At the transition-state theory on optB88-vdW//r²SCAN+rVV10 (no better than guessing on published processes) level, the initial uptake of tetrakis(dimethylamido)hafnium after the inhibitor acetylacetone (enol) (100 Pa; a full layer wherever it stays) on bare TiN(100) versus amorphous HfO2 with 6.7 OH per nm² (precursor at 10 Pa) (remark: r2SCAN+rVV10 missed its lab check on sticking probabilities; first steps on ideal surfaces, not a film's selectivity; one patch of a glass that a learned potential made; the limits are for a further step that takes 1 s or no time; this approach missed its lab check on selectivity; uptake on HfO2 may be too low; uptake on TiN(100) may be too low) shows a lower limit of log10 of the uptake rate on TiN(100) over that on HfO2 (150 °C) of -33.3, a lower limit of log10 of the uptake rate on TiN(100) over that on HfO2 (250 °C) of -27.1, a lower limit of log10 of the uptake rate on TiN(100) over that on HfO2 (350 °C) of -22.9, a upper limit of log10 of the uptake rate on TiN(100) over that on HfO2 (150 °C) of -27.2, a upper limit of log10 of the uptake rate on TiN(100) over that on HfO2 (250 °C) of -19.5 and a upper limit of log10 of the uptake rate on TiN(100) over that on HfO2 (350 °C) of -15.8.